An O vacancy (4.4 Å into the orthorhombic Hf0.5Zr0.5O2 from the electrode's outer plane that the polarization points towards; nearest its centre are Hf at 1.6 Å, Zr at 1.9 Å and Hf at 2.0 Å) in a stack of TiN(111)/o-Hf0.5Zr0.5O2/TiN(111) capacitor was studied in PBEsol on r2SCAN geometries (remark: atoms' shifts narrowly missed their lab check; one small model of the interface; the stack's own moments are left out), where its initial-state O 1s binding-energy shift caused by the defect (one atom 3.2 Å from the defect's centre, the highest in value of 3 sorts there) equals 0.29 eV, its initial-state Zr 3d binding-energy shift caused by the defect (one atom 3.3 Å from the defect's centre) equals -0.52 eV, its initial-state O 1s binding-energy shift caused by the defect (one atom 3.3 Å from the defect's centre) equals 0.15 eV, its initial-state O 1s binding-energy shift caused by the defect (one atom 3.4 Å from the defect's centre) equals -0.05 eV and its initial-state Hf 4f binding-energy shift caused by the defect (one atom 3.5 Å from the defect's centre) equals -0.14 eV.